Simulation summary

Task: estimate the r2SCAN meta-GGA result for Ti2VSi6 [C222, #21].
Answer: ħω_p,a 4.3 eV, Drude plasma frequency along b 4.4 eV and c-axis plasma frequency 3.8 eV

Task: estimate the r2SCAN meta-GGA result for Al2CO [P-4m2, #115] (remark: without LO-TO splitting).
Answer: highest-frequency Γ mode without LO–TO splitting 812 cm-1